WReSe2Te2 [P-6m2]
functional: MS2
magnetization M: 0.0 μB/atom

PbZnSSe [P3m1]
functional: r²SCAN+rVV10
directional harmonic mean hole mass ⟨1/m$_{h}$*⟩⁻¹: 0.274 m0

PbSi$_{3}$C$_{3}$Sn [R3m]
functional: rev-vdW-DF2
DOS near E$_{F}$ (about ±0.2 eV): 0.218 states/eV per atom

TaReS$_{2}$Se$_{2}$ [P3m1]
functional: r²SCAN+rVV10
cell volume per atom: 20 Å³ per atom